baddeleyite-type HfO$_2$, Nb substituting for Hf next to an O-site vacancy, charge 0, spin 1/2, on the O site with 4 Hf at a mean 2.20 Å, about C1 symmetry, nucleus: Nb with 6 O at 2.04 to 2.24 Å, part of the defect and with the most spin by PBEsol on HSE06 geometries (remark: transition-metal guests' couplings missed their lab check; the orbital term is left out, and may be large) -> dipolar ⁹³Nb hyperfine coupling T (A∥ = A$_{iso}$ + 2T) -80.2 MHz
monoclinic ZrO2 (P21/c), Nb on Zr's site next to Sr on Zr's site, charge -2, spin 1/2, about C1 symmetry, nucleus: Nb with 7 O at 1.94 to 2.29 Å, part of the defect and with the most spin by HSE06 (remark: transition-metal guests' couplings missed their lab check; the orbital term is left out, and may be large) -> dipolar ⁹³Nb hyperfine coupling T (A∥ = A$_{iso}$ + 2T) -99.8 MHz